Calculated properties

r²SCAN gives SrAuIn2 [P21/m] a gold electric field gradient (Vzz) of 13.5 ×10²¹ V/m² and a ηQ(Au) of 0.50. r²SCAN predicts that Zn5AuNi6 [#10] has a gold electric field gradient (Vzz) of -3.37 ×10²¹ V/m², a ηQ(Au) of 0.42, a magnitude of CQ(Au) of 44.6 MHz and a highest Au NQR frequency of 23.0 MHz. r²SCAN predicts that AuPtCaGe2 [#129] has a gold electric field gradient (Vzz) of -2.15 ×10²¹ V/m², a ηQ(Au) of 0.00, a magnitude of CQ(Au) of 28.4 MHz and a highest Au NQR frequency of 14.2 MHz. r²SCAN predicts that Pt2IrMg4 [#166] has an iridium electric field gradient (Vzz) of -2.59 ×10²¹ V/m², a ηQ(Ir) of 0.00, a magnitude of CQ(Ir) of 51.2 MHz, a highest Ir NQR frequency of 25.6 MHz, a platinum electric field gradient (Vzz) of 11.4 ×10²¹ V/m² and a ηQ(Pt) of 0.00. r²SCAN gives GaPtTa [#194] a platinum electric field gradient (Vzz) of 10.6 ×10²¹ V/m² and a ηQ(Pt) of 0.00. r²SCAN predicts that HgAu2Cs2 [#15] has a gold electric field gradient (Vzz) of -23.0 ×10²¹ V/m² and a ηQ(Au) of 0.47. r²SCAN predicts that In8Au2Pd3 [#65] has a gold electric field gradient (Vzz) of 5.31 ×10²¹ V/m², a ηQ(Au) of 0.13, a magnitude of CQ(Au) of 70.3 MHz and a highest Au NQR frequency of 35.2 MHz. r²SCAN gives PtIr3Y2Ge4 [#115] a platinum electric field gradient (Vzz) of 3.13 ×10²¹ V/m² and a ηQ(Pt) of 0.00. r²SCAN gives In2Au3Pt [#12] a platinum electric field gradient (Vzz) of -21.6 ×10²¹ V/m² and a ηQ(Pt) of 0.08. r²SCAN gives PtAg3 [C2/m] a platinum electric field gradient (Vzz) of -7.65 ×10²¹ V/m² and a ηQ(Pt) of 0.29. r²SCAN predicts that Cu3Au-type Ir3V has an iridium electric field gradient (Vzz) of -4.43 ×10²¹ V/m², a ηQ(Ir) of 0.00, a magnitude of CQ(Ir) of 87.3 MHz and a highest Ir NQR frequency of 43.7 MHz. r²SCAN gives AuBa2Si [#63] a gold electric field gradient (Vzz) of 6.65 ×10²¹ V/m², a ηQ(Au) of 0.82, a magnitude of CQ(Au) of 87.9 MHz and a highest Au NQR frequency of 48.7 MHz. r²SCAN gives AuCu3Sr2Sb4 [#115] a gold electric field gradient (Vzz) of -4.45 ×10²¹ V/m² and a ηQ(Au) of 0.00. r²SCAN predicts that CsAu(N3)4 [C2/c] has a gold electric field gradient (Vzz) of 16.6 ×10²¹ V/m² and a ηQ(Au) of 0.12. r²SCAN predicts that AuPt2Ge4 [#166] has a platinum electric field gradient (Vzz) of 1.41 ×10²¹ V/m², a ηQ(Pt) of 0.00, a gold electric field gradient (Vzz) of -23.0 ×10²¹ V/m², a ηQ(Au) of 0.00, a magnitude of CQ(Au) of 304 MHz and a highest Au NQR frequency of 152 MHz. r²SCAN gives In2Pt3Sr [#191] a platinum electric field gradient (Vzz) of -10.7 ×10²¹ V/m² and a ηQ(Pt) of 0.09. r²SCAN predicts that PtV3Nb2 [#194] has a platinum electric field gradient (Vzz) of -5.45 ×10²¹ V/m² and a ηQ(Pt) of 0.00. r²SCAN predicts that Eu5Zr3S12 [P-62m] has a zirconium electric field gradient (Vzz) of 3.70 ×10²¹ V/m², a ηQ(Zr) of 0.86, a magnitude of CQ(Zr) of 15.8 MHz and a highest Zr NQR frequency of 4.27 MHz. r²SCAN predicts that ordered Hg0.5Zn0.5S [#115] has a mercury electric field gradient (Vzz) of -9.23 ×10²¹ V/m², a ηQ(Hg) of 0.00, a magnitude of CQ(Hg) of 86.3 MHz and a highest Hg NQR frequency of 43.2 MHz. r²SCAN predicts that Ti2MnIr [P4/mmm] has an iridium electric field gradient (Vzz) of 23.7 ×10²¹ V/m², a ηQ(Ir) of 0.00, a magnitude of CQ(Ir) of 468 MHz and a highest Ir NQR frequency of 234 MHz. r²SCAN predicts that IrY4SeS2 [#10] has an iridium electric field gradient (Vzz) of -12.7 ×10²¹ V/m², a ηQ(Ir) of 0.06, a magnitude of CQ(Ir) of 250 MHz and a highest Ir NQR frequency of 125 MHz. r²SCAN gives Zn4Ag3Pt2 [#12] a platinum electric field gradient (Vzz) of 6.58 ×10²¹ V/m² and a ηQ(Pt) of 0.47. r²SCAN predicts that Sc4AuZn3 [P4/mmm] has a gold electric field gradient (Vzz) of 0.99 ×10²¹ V/m² and a ηQ(Au) of 0.00. r²SCAN predicts that In3Pt2Sr3 [#12] has a platinum electric field gradient (Vzz) of 30.8 ×10²¹ V/m² and a ηQ(Pt) of 0.23.